Calculated properties

Ti(OMe)4 adsorbed on amorphous SiO2 with 4.1 OH per nm², coverage 0.69 per nm², intact / rev-vdW-DF2//r²SCAN+rVV10 (remark: the same calculation in r2SCAN+rVV10 missed its lab check; one small patch, and a learned potential made the glass; counts from the monomer, though the vapour can be largely dimers; the surface is metastable, as it has a lower form) / adsorption energy (negative if bound) -1.22 eV